C7H7FN2S (P21/c) by r2SCAN+rVV10 -> conduction-band effective mass along b 2.5 m0, electron effective mass along [001] 4.0 m0, effective electron mass along a* 29 m0
Y$_{3}$BiSe$_{6}$ (#36) by r2SCAN+rVV10 -> average volume of yttrium atoms by Bader partitioning 15.5 Å^3, average volume of bismuth atoms by Bader partitioning 26.6 Å^3, average volume of selenium atoms by Bader partitioning 33.0 Å^3
Mg$_{2}$Co$_{3}$Cu (#166) by r²SCAN -> net magnetization 0.64 T, spin polarisation P(E$_{F}$) -48 %
PtBrCl$_{3}$ (#9) by r2SCAN+rVV10 -> V/N 24.7 Å³/atom
LuAgP$_{2}$S$_{6}$ (#163) by r2SCAN+rVV10 -> ab-plane hole mass 3.0 m0, m*$_{h}$,∥c 3.4 m0
(C$_{6}$H$_{18}$N$_{2}$)Cl$_{2}$ (#2) by r2SCAN+rVV10 -> electron occupation of the 2p subshell per carbon atom 3.1, centroid of the occupied C 2p PDOS (E$_{VBM}$ = 0) -4.83 eV, electron occupation of the 1s subshell per hydrogen atom 0.6, centroid of the occupied H 1s PDOS (E$_{VBM}$ = 0) -4.96 eV, electron occupation of the 2p subshell per nitrogen atom 3.0, centroid of the occupied N 2p PDOS (E$_{VBM}$ = 0) -6.36 eV
ThZr$_{2}$Sn (#63) by r²SCAN -> unscreened plasma frequency 2.42 eV, r.m.s. Fermi speed 2.86 ×10⁵ m/s, ρ$_{0λ}$ product 26.6 ×10⁻¹⁶ Ω m², lowest free-carrier plasma energy 1.81 eV, highest plasma frequency ω$_{p}$ in any direction 2.87 eV, resistivity × MFP along the best axis 18.5 ×10⁻¹⁶ Ω m²
K$_{2}$Ca$_{2}$BiP (#99) by r2SCAN+rVV10 shifted to the HSE06 gap -> theoretical onset energy in excess of the band gap E$_{g}$ 0.14 eV, optical absorption edge at 10 μm⁻¹ (direct transitions only) 2.53 eV, optical absorption coefficient for vertical transitions at a wavelength of 589 nm 2.1 per μm, ideal solar cell efficiency for a 0.5 μm thick absorber with direct absorption only 23.7 %
SmFeC$_{2}$ (#38) by r²SCAN -> density of states at the Fermi level 0.022 per eV per atom
alpha-ferrous sulphate (#63) by r2SCAN+U -> average volume of iron atoms by Bader partitioning 9.7 Å^3, average volume of sulfur atoms by Bader partitioning 3.5 Å^3, average volume of oxygen atoms by Bader partitioning 14.1 Å^3
Sc$_{8}$Ru$_{2}$In (#44), 99Ru Mössbauer spectrum by r²SCAN -> Ru IS vs. Ru metal 0.14 mm/s, Ru Mössbauer quadrupole coupling constant e²qQ 0.62 mm/s, V$_{zz}$(Ru) 8.06 ×10²¹ V/m², asymmetry parameter of the electric field gradient at Ru 0.89
MgIrIn (#131) by r²SCAN -> shear elastic modulus 57.8 GPa, Young's modulus 148 GPa, Poisson ratio 0.28, crystallographic density D$_{x}$ 8.99 g cm⁻³, B 111 GPa, A$_{U}$ 0.75